* PH$_3$/α-MoO$_3$(010) (clean surface), molecular adsorption, coverage 0.77 nm⁻²: rev-vdW-DF2//r²SCAN+rVV10 (remark: not checked against measurements) adsorption energy (negative if bound) -0.61 eV
* amorphous In-Ga-Zn oxide (In:Ga:Zn = 2:2:1), Ga atom (bonded to 5 O at 1.88 to 2.31 Å), defect-free, quenched sample 6: LAK on r²SCAN geometries (remark: such values missed their lab check; a learned potential made the glass) quadrupole coupling C_Q of ⁷¹Ga -10.3 MHz
* F_O in a-InGaZnO$_4$ (cooling rate 270 K/ps), charge +1, as a fluoride ion, with F bonded to Ga at 1.96 Å, Zn at 2.24 Å, In at 2.29 Å: r2SCAN (remark: a learned potential made the glass) highest harmonic wavenumber of the defect's atoms, with the host held 360 cm-1, Bader charge of that F -0.79 e
* gas-phase reaction Si(NiPr2)(OMe)3 → Si(NHiPr)(OMe)3 + propene: transition-state theory on ωB97M-V//PBE0-D3(BJ) (remark: not checked against measurements) log10 of the high-pressure rate constant in s⁻¹ (200 °C) -19.4, log10 of the high-pressure rate constant in s⁻¹ (300 °C) -13.7, log10 of the high-pressure rate constant in s⁻¹ (400 °C) -9.6
* P21/c Hf$_{0.5}$Zr$_{0.5}$O$_2$ with 6.25% of the cations replaced by Y, charge-balanced by O vacancies at 1.56% site concentration, fully relaxed, single Hf$_{15}$Zr$_{15}$Y$_2$O$_{63}$ SQS: PBEsol (remark: not checked against measurements) energy relative to the polar Pca21 phase -46.0 meV per formula unit
* SnI$_4$ on α-cristobalite SiO$_2$(101) with 4.9 single silanols per nm², molecular adsorption, coverage 0.61 nm⁻²: ωB97M-V//r²SCAN+rVV10 (remark: the same calculation in r2SCAN+rVV10 missed its lab check) adsorption energy (negative if bound) -0.76 eV
* m-hafnia, H$_{i}$–In$_{Hf}$ pair, charge 0, atom: O with 1 H at 0.98 Å, 2 Hf at 2.16 to 2.25 Å and 1 In at 2.22 Å, 1.0 Å from the defect: PBEsol ΔSCF on r²SCAN geometries (remark: such values missed their lab check) core-level O 1s binding-energy shift (relative to the same site in the perfect crystal) 2.00 eV, core-level O 1s binding-energy shift (relative to the mean over O's sites in the perfect crystal) 1.77 eV
* the gas-phase dissociative ionization e⁻ + SO3 → SO2⁺ + O + 2 e⁻: r²SCAN-D4//ωB97X-D3(BJ) (remark: not checked against measurements) thermochemical threshold energy at 0 K 15.74 eV
* Cl/Si(100)-(2×1) with Cl-Si-Si-Cl dimers, etch step (*Si)2(*SiCl)Si• + CCl4(g) → (*Si)2(*SiCl)SiCl + CCl3(g) (the dangling bond taking Cl from CCl4), computational cell spanning 1.18 nm² in the surface plane: r²SCAN+rVV10 zero-point correction to the reaction energy (from the separated reactants to the separated products) -0.01 eV
* adsorbed Ta(CH$_3$)$_2$(NH$_2$)Cl$_2$ on ε-TaN(10$\bar{1}$1) (N termination): rev-vdW-DF2 (remark: some starts fell apart, so it may be short-lived) longest Ta-C bond length within the adsorbate 2.29 Å, C-H bond length within the adsorbate 1.15 Å, longest Ta-Cl bond length within the adsorbate 2.67 Å, Ta-N bond length within the adsorbate 2.21 Å
* gaseous Cu(NMe2), name: (dimethylamido)copper: ωB97M-V//ωB97X-D3(BJ) (remark: a structure keeps a stray imaginary mode) change in the cation's energy on relaxing from the neutral's geometry -0.27 eV
* pair of neutral Na and Ta atoms in vacuum, state: lowest found, energy reference: free atoms: scalar-relativistic PBE0 (remark: not checked against measurements; lacks spin-orbit coupling, which matters here) interaction energy (0.9 Å apart) 140.2 eV, interaction energy (1 Å apart) 92.57 eV, interaction energy (1.1 Å apart) 62.22 eV, interaction energy (1.2 Å apart) 41.28 eV, interaction energy (1.3 Å apart) 27.20 eV, interaction energy (1.4 Å apart) 18.10 eV
* interstitial N in the stack Ru(0001)/amorphous SiO$_2$/Ru(0001), with 1.1 additional O/nm², at interface 1, 1.0 Å away from the last atomic plane of the electrode, 10.5×10¹³ cm⁻²: PBEsol (remark: one site in one model) number of Bader electrons that the electrode gains from the defect -0.84, Bader charge of the N atom -0.87 e
* CH$_3$CH$_2$CH$_2$CH$_2$ on Co/Si-terminated CoSi$_2$(110): rev-vdW-DF2 net Bader charge on the adsorbate -0.57 e, work function change on adsorption (one adsorbate per 1.21 nm²) -0.49 eV, highest harmonic wavenumber of the adsorbate 3011 cm-1
* β-gallium(III) oxide in C2/m, Li$_{Ga}$–C$_{O}$ pair, most stable configuration of each charge state: DD-r²SCAN (remark: not checked against measurements) relaxation volume (charge +2, Fermi level at the valence band top) 9.4 Å³, relaxation volume (charge +2, Fermi level at the conduction band bottom) 23.8 Å³, slope of the formation energy with tensile biaxial strain in the (001) plane (charge +2, Fermi level at the valence band top) -25 meV/%, slope of the formation energy with tensile strain under uniaxial stress along [100] (charge +2, Fermi level at the valence band top) 61 meV/%
* Si$_{28}$B$_{24}$N$_{54}$C$_8$H$_{10}$ model of amorphous SiBCN with 8 at.% hydrogen, reaction Si-C + NH3 → Si-NH2 + H-C of one molecule with one Si-C bond, attack on Si bonded to 2 N and 2 C, cleaving one typical 1.81 Å bond to C that carries 2 B and 2 Si, at 81°, 104° and 132° to that bond: rev-vdW-DF2 on r²SCAN+rVV10 geometries (remark: barely checked against measurements; the glass is a bond-switching model; other bonds change too; this glass's gap and easiest reactions may be those of defects; probably about 0.2 eV too low, to judge by coupled cluster on molecules; the attacked bond doesn't fully break) transition-state energy (relative to the free gas and the empty glass) 3.12 eV, activation barrier (from the molecule's lowest state beside the bond) 3.82 eV
* SiBr* → Br* + Si* on Si-terminated tetragonal MoSi$_2$(112): harmonic transition-state theory on optB88-vdW//rev-vdW-DF2 (remark: the same calculation in rev-vdW-DF2 missed its lab check on barriers) log10 of the backward rate constant in s⁻¹ (300 °C, per site at unit coverages) 5.4
* clean (10$\bar{1}$0) surface of AlN, surface Al atom (bonded to 3 N, and to Cl of the adsorbate; level with the adsorbate-free surface's top heavy atom; one of 2 alike) beside intact adsorbed AlCl3, at a coverage of 1.08/nm²: PBEsol ΔSCF on r²SCAN+rVV10 geometries (remark: its lab check passed, but had no case like this; its calibration, in a metal, may not carry over; at best metastable, as a reacted form is lower) core-level Al 2p3/2 binding energy (from the vacuum level of the adsorbate-free surface, calibrated to one measured line) 77.95 eV
* gas-phase reaction BH3(SMe2) → BH3 + Me2S: a collision-limit estimate on CCSD(T)//PBE0-D3(BJ) (remark: not checked against measurements) log10 of an upper bound on the high-pressure rate constant in s⁻¹ (200 °C) 6.2, log10 of an upper bound on the high-pressure rate constant in s⁻¹ (300 °C) 8.1, log10 of an upper bound on the high-pressure rate constant in s⁻¹ (400 °C) 9.4
* electrode reaction [Pd(OH)$_3$(H$_2$O)$_3$]⁺ + 2 e⁻ = [Pd(OH)$_3$(H$_2$O)]⁻ + 2 H$_2$O in water: PBE0-D3(BJ)/SMD//B3LYP-D4 with 12 explicit outer waters (remark: the method's mean absolute error on like measurements is 0.19 V) standard reduction potential vs SHE 1.24 V
* atomic H adsorbed on bare anatase TiO2(001), surface coverage 0.78 /nm²: r²SCAN+rVV10 (remark: not checked against measurements; a self-trapped state could be lower; the gap nearly closes, so it's sensitive to the cell and method; the real surface's reconstruction is left out) adsorption energy (negative if bound) -2.88 eV, adsorption energy (against half a free H2 molecule) -0.55 eV
* fluorinated α-Al2O3(0001), with 10.2 F per nm², reaction Al(OCH3)2* + F* → Al vacancy + AlF(OCH3)2(g) at a top Al atom (originally bonded to 3 F and 3 O), in a rebuilt form of the surface, 1.37 nm² cell: ωB97M-V//r²SCAN+rVV10 (remark: not checked against measurements; the starting site has a lower form; the surface has many rebuilt forms, and lower ones may exist) desorption energy of the etch product 6.39 eV
* gaseous AlH3(PH3), name: trihydrido(phosphine)aluminium: r²SCAN-D4//ωB97X-D3(BJ) (remark: not checked against measurements) vertical ionization energy 9.90 eV, adiabatic ionization energy 8.85 eV, adiabatic electron affinity (the anion is in loosely held pieces) 0.33 eV, anion vertical detachment energy (the anion is in loosely held pieces) 2.77 eV
* loss of one H atom from adsorbed BH$_3$ to the Mo(110) surface, leaving BH$_2$* and H*, at an oxygen precoverage of 10.7 atoms per nm², 1.12 nm² of surface per periodic cell: RPBE//rev-vdW-DF2 (remark: the layer has a lower arrangement that the search missed; the barrier may be far too high, as the path may not begin at the reactant's lowest pose; the layer rearranges into a higher form than its reference, and a lower one may exist; the barrier may be too low, as DFT didn't follow the whole path) activation barrier from the adsorbed reactant 0.98 eV, energy of the transition state less that on the clean surface, both relative to the gas 1.60 eV
* zinc-blende silicon carbide, interstitial titanium (Ti$_{i}$) diffusion, path: the lowest for long-range travel, charge +4: HSE06 (remark: not checked against measurements) lowest principal value of the saddle's elastic dipole less the ground state's orientation average (positive if it expands the crystal) -16.3 eV, middle principal value of the saddle's elastic dipole less the ground state's orientation average (positive if it expands the crystal) 9.2 eV, highest principal value of the saddle's elastic dipole less the ground state's orientation average (positive if it expands the crystal) 9.2 eV
* the aqueous cleavage of the Si-Si bond of SiH2(OH)-SiH2BH3⁻ (a cluster model of boron-doped silicon) by HF2⁻, 3 further explicit waters, etchant at 1 mol/L, associative path: ωB97M-V/SMD//B3LYP-D4 (remark: this method missed its lab check; no saddle was found, so a constrained structure stands in for it; continuum solvation is poor at so high a charge) Gibbs energy of the first transition state relative to the separated reactants (Si-F forms, 25 °C) 54.2 kJ/mol
* Ru$_2$Al$_3$ in I4/mmm, off-center substitutional F at the Al site, Wyckoff position 2a of Al: LAK + defect scattering theory (remark: not checked against measurements) residual resistivity in the dilute limit (averaged over directions) 66.2 μΩ cm per at.%
* CH3CO adsorbed on Ir(211): r²SCAN+rVV10//rev-vdW-DF2 (remark: the same calculation in rev-vdW-DF2 missed its lab check) formation energy (against CH4(g), H2O(g) and H2(g)) 0.93 eV
* Rh(CF$_3$C(O)CC(CF$_3$)O)(CO)$_2$* on Rh(211): RPBE//rev-vdW-DF2 (remark: the same calculation in rev-vdW-DF2 missed its lab check) formation energy (against Rh(s), CH4(g), H2O(g), HF(g) and H2(g)) 14.32 eV
* bare W(110), inhibitor layer of trimethoxy(phenyl)silane (bound by SiPh(OMe)3 → SiC9H13O3* + ½ H2), 1.48 nm² cell, 0.7 molecules per nm²: r²SCAN+rVV10 mean length of the Si-W bonds to the surface 3.07 Å, mean length of the C-W bonds to the surface 2.40 Å, mean length of the O-W bonds to the surface 2.24 Å, mean Bader charge of a molecule's largest adsorbed fragment -1.61 e, change in the cell's dipole moment from the uninhibited surface (positive if its positive end points outward) 1.14 e Å
* Re on Hf's site in free-standing monolayer 1T-HfS2: r²SCAN+rVV10+SOC (remark: such values missed their lab check) transition level above valence band (0/-1) 1.43 eV, transition level below conduction band (0/-1) 0.13 eV, transition level relative to the vacuum level (0/-1) -5.21 eV, transition level above valence band (-1/-2) 1.90 eV, transition level below conduction band (-1/-2) -0.34 eV, transition level relative to the vacuum level (-1/-2) -4.74 eV
* gas-phase reaction Hf(MeCp)Cl3 → Hf(MeCp)Cl2 + Cl: ωB97M(2)//PBE0-D3(BJ) (remark: not checked against measurements) bond dissociation enthalpy at 298 K 489.9 kJ/mol